Simulation summary

r2SCAN+rVV10 shifted to the HSE06 gap run on rhombohedral BaPb₂(CO₃)₂F₂ (space group R3̄m) finished: direct optical absorption onset E_onset at 1 μm⁻¹ = 5.45 eV, computed energy difference ΔE (absorption onset minus band gap) = 0.02 eV, direct optical absorption onset E_onset at 10 μm⁻¹ = 5.45 eV, 589 nm absorption coefficient due to k-conserving transitions = 0.00 per μm, theoretical maximum power conversion efficiency of a 0.5 μm thick solar cell from direct absorption = 0.0 %
r²SCAN run on HfNb5 (space group Cmmm) finished: unscreened Drude ħω_p = 6.37 eV, smallest eigenvalue of the unscreened plasma frequency tensor = 5.25 eV, first (lowest) plasmon energy = 10.17 eV, negative of the ratio of the real to the imaginary part of the permittivity at 633 nm = 0.36, absorptance averaged over the solar spectrum in the opaque limit = 31 %, visible light transmittance of a 10 nm film = 28 %